Boltzmann transport with scattering in proportion to the density of states (r2SCAN's bands fitted to HSE06's, with spin-orbit coupling) gives Y2Al2C3 (R-3m, rhombohedral) (temperature: 600, bands: hse06, doping: 20) an n-type Seebeck coefficient S (n = 10²⁰ cm⁻³, T = 600 K, scattering rate ∝ DOS) of -124 uV/K and a Seebeck coefficient at 600 K and a hole concentration of 10²⁰ cm⁻³ (scattering rate proportional to the DOS) of 124 uV/K.

scattering in proportion to the density of states in r2SCAN with spin-orbit coupling predicts that HfTeS (P2/m, monoclinic) (temperature: 600, doping: 20) has an n-type Seebeck coefficient S (n = 10²⁰ cm⁻³, T = 600 K, scattering rate ∝ DOS) of 108 uV/K and a Seebeck coefficient at 600 K and a hole concentration of 10²⁰ cm⁻³ (scattering rate proportional to the DOS) of 76 uV/K.

Boltzmann transport with scattering in proportion to the density of states (r2SCAN's bands fitted to HSE06's, with spin-orbit coupling) gives ordered Sb2Te1.5Se1.5 (R3m, rhombohedral) (temperature: 600, bands: hse06, doping: 20) an n-type Seebeck coefficient S (n = 10²⁰ cm⁻³, T = 600 K, scattering rate ∝ DOS) of -36 uV/K and a Seebeck coefficient at 600 K and a hole concentration of 10²⁰ cm⁻³ (scattering rate proportional to the DOS) of 53 uV/K.